Simulation summary

[ωB97M-V//ωB97X-D3(BJ)] gaseous Ta(SiMe3)Cl4, name: tetrachloro(trimethylsilyl)tantalum: Ta 5d character of the vertically ionized orbital = 33 %, Si 3p character of the vertically ionized orbital = 26 %, Cl 3p character of the vertically ionized orbital = 14 %, C 2p character of the vertically ionized orbital = 10 %, Ta 6s character of the vertically ionized orbital = 6 %, H 1s character of the vertically ionized orbital = 5 %
[ωB97M-V//ωB97X-D3(BJ)] gaseous Ta(SH)2, name: bis(sulfanyl)tantalum (remark: a ground state's spin is unsure): Ta 5d character of the vertically ionized orbital = 50 %, Ta 6s character of the vertically ionized orbital = 43 %, H 1s character of the vertically ionized orbital = 4 %, RMS radius of the orbital vacated by vertical ionization = 1.7 Å
[ωB97M-V//ωB97X-D3(BJ)] gaseous TaCl3(OiPr), name: trichloro(isopropoxo)tantalum: Ta 5d character of the vertically ionized orbital = 66 %, Cl 3p character of the vertically ionized orbital = 18 %, Ta 6s character of the vertically ionized orbital = 7 %, hole-orbital weight outside the occupied free-atom shells (vertical ionization) = 6 %, RMS radius of the orbital vacated by vertical ionization = 1.6 Å
[ωB97M-V//ωB97X-D3(BJ)] gaseous Ta(SH)4, name: tetrakis(sulfanyl)tantalum: Ta 5d character of the vertically ionized orbital = 79 %, H 1s character of the vertically ionized orbital = 10 %, S 3p character of the vertically ionized orbital = 5 %, RMS radius of the orbital vacated by vertical ionization = 1.7 Å